Calculated properties

When BaMgSbH (P4/nmm, no. 129) is calculated with G₀W₀@r2SCAN (with r2SCAN's spin-orbit coupling added), the calculated direct QP gap (G₀W₀+SOC) is 1.93 eV and the calculated energy difference between the lowest direct and fundamental quasiparticle gaps (G₀W₀ including spin–orbit coupling) is 0.19 eV.
We ran r²SCAN on Al2Sn4O7 (P-3m1) and found that its heat of formation is -1.99 eV/atom.
When TaNS (Pmmn, no. 59) is calculated with r2SCAN+rVV10, the total magnetic moment per atom is 0.00 μ_B/atom.
We ran r2SCAN+rVV10 on Ti₂InN (P6₃/mmc, no. 194) and found that its transport spin polarization (negative if minority spins dominate) is 0.0 %, its rms group velocity of electrons at the Fermi energy is 3.36 10⁵ m/s, its lowest intraband plasma frequency over all polarization directions is 3.18 eV, its bulk resistivity times mean free path, ρ0λ is 17.4 10⁻¹⁶ Ω m², its resistivity × electron MFP, best axis is 15.5 10⁻¹⁶ Ω m² and its ρλ figure of merit along the least favorable axis is 18.5 10⁻¹⁶ Ω m².
We ran rev-vdW-DF2 on NH₄GeI₃ (R3m, no. 160) and found that its total magnetic moment per atom is 0.00 μ_B/atom.
We ran r2SCAN+rVV10 on mercuric chromate (I4₁/amd, no. 141) and found that its crystal density is 6.58 g cm⁻³, its energy above the convex hull of competing phases is 49 meV atom⁻¹ and its cohesive energy is 3.95 eV/atom. Measurements on HgCrO4 (monoclinic) find a density of 6.06 g/cm³ (298 K).
We ran r²SCAN on Mg₃Cu₂Sn₃ (Imm2, no. 44) and found that its total magnetic moment per atom is 0.00 μ_B/atom.
We ran r²SCAN on NbAlB₄ (P6/mmm, no. 191) and found that its electron-phonon resistivity at 300 K is 8.1 micro-ohm cm.
We ran PBEsol on Ni3TlN (Pm-3m) and found that its volume per atom is 11.4 Å³/atom.
When PrNdSb₂ (R-3m, no. 166) is calculated with PBEsol, quasi-harmonic to first order, the linear thermal expansivity α averaged from 300 K to 1000 K using the PBEsol functional is 10.4 ppm/°C, the αL (directional mean, 300 K, PBEsol) is 10.3 ppm/°C, the average Grüneisen parameter at 300 K (PBEsol) is 1.45 and the PBEsol temperature derivative of pressure at constant volume at 300 K is 1.86 MPa/K.
When NaCl-type lanthanum monoselenide is calculated with phonons alone in r2SCAN, at 300 K, the electron mean free path λ (300 K) is 5.8 nm.
When TaNbO2Br4 (P1) is calculated with an independent-particle absorption spectrum (r2SCAN+D4, shifted to HSE06's gap) (remark: by direct transitions alone, 0.36 eV above the indirect gap), the optical absorption edge taken at α = 1 μm⁻¹ is 2.10 eV.